DFT results

Q: What does r²SCAN give for CmPO4 in P21/c?
A: The formation enthalpy is -3.16 eV per atom.